First-principles data

1. KAl<sub>2</sub>NbO<sub>6</sub> (C2/m, #12): r²SCAN lowest zone-centre optic mode frequency (negative when imaginary) -119.0 cm⁻¹, ε<sub>∞</sub> (isotropic average) 3.526, zero-frequency electronic refractive index (directional average) 1.878